Computed values

compound; symmetry; system; theory; remark; isotropic ⁹¹Zr hyperfine coupling a [MHz]
monoclinic ZrO2; P21/c; defect pair of Cl incorporated on the O sublattice and Hf incorporated on the Zr sublattice, charge 0, spin 1/2, on the O site with 3 Zr at a mean 2.09 Å, about C1 symmetry, nucleus: Zr with 7 O at 2.06 to 2.29 Å, 3.12 Å from the atom with the most spin; DD-PBE0 on HSE06 geometries; "hardly checked against measurements for such a metal; much of the isotropic part may be the PAW potential's error; the isotropic part is numerically unsure by about 3 MHz; the orbital term is left out, and may be large; the isotropic part lacks core polarization"; 34.2